Simulation summary

At the r2SCAN level, a Ga atom (bonded to 4 O; 3.35 Å from the defect) at an O vacancy holding two H (charge 0; as two H on metals; the missing O was bonded to 2 In and 2 Zn; nearest metals Zn at 2.1 Å, In at 2.2 Å, Zn at 2.6 Å, In at 3.2 Å and Ga at 3.4 Å) in amorphous InGaZnO4 of low density (5.24 g/cm³) (remark: not checked against measurements; a learned potential made the glass; includes a lasting rearrangement of the glass; with the core hole its sign may differ) shows an initial-state Ga 1s core-level binding energy shift relative to the Ga average in the defect-free film of 0.26 eV and an initial-state chemical shift of the Ga 1s XPS binding energy from the same atom's defect-free value of 0.25 eV.